DFT results

cubic La-Ag-Sn compound LaAg4Sn [F-43m], neutral Sn-on-Ag antisite defect, supercell of 24 atoms by HSE06 -> density of states within about 0.4 eV of the Fermi level 0.383 states/eV per atom
hexagonal copper germanide (Cu3Ge) [P6_3/mmc], (10-10) slab, 13.6-Å-thick slab by HSE12s -> work function 4.58 eV; vs experiment: Cu3Ge (Pmmn): work function 4.47 eV (epitaxial film on sapphire, average value, Kelvin probe force microscopy)